- In2AsP (P-4m2): revTPSS (remark: doubtful: it includes the strain energy of another functional's geometry) alloy formation enthalpy from the F-43m parent compounds InP and InAs 5.943 meV atom⁻¹
- In4As3P (#215): LDA (remark: doubtful: it includes the strain energy of another functional's geometry) alloy formation enthalpy from the F-43m parent compounds InP and InAs 4.516 meV atom⁻¹